Calculated properties

At the r2SCAN level, a (110) slab of SrLaO₂(O₂) (space group Cm) (O termination above O and La, from the bulk band edges) shows an electron affinity (EA) of 5.6 eV. At the r2SCAN level, the ZnSnAsP (011) surface (space group I2₁2₁2₁) (a half layer of As termination above Zn, from the bulk band edges) shows an electron affinity (EA) of 3.9 eV. According to r2SCAN+rVV10 with HSE06 band edges, N_As in monoclinic SiAs (Wyckoff position 4i (0.33, 0, 0.33), at the chemical potential limit that most favours the defect) has a defect formation energy at mid-gap of 1.65 eV. According to r2SCAN with HSE06 band edges, V_Cd in CdGeN₂ (space group I4̄2d) has a (1−/2−) level relative to the valence band maximum of 1.21 eV and a (1−/2−) level's depth below the conduction band minimum of 0.81 eV.